Simulation summary

Within the Bethe-Salpeter equation (on r2SCAN's bands, from G0W0's gap), alpha-quartz germanium dioxide (space group No. 152) is found to have a calculated optical gap (first bright exciton, based on the G₀W₀ band gap) of 6.01 eV.